First-principles data

Calculations on the boron–oxygen neutral-atom pair in isolation (lowest-energy state found, with respect to the isolated atoms) with scalar-relativistic ωB97M-V (remark: not checked against measurements) yield a pair potential V(r) at r = 0.6 Å of 67.30 eV, a pair potential V(r) at r = 0.7 Å of 30.58 eV, a pair potential V(r) at r = 0.8 Å of 10.36 eV, a pair potential V(r) at r = 0.9 Å of -0.337 eV and a pair potential V(r) at r = 1 Å of -5.625 eV.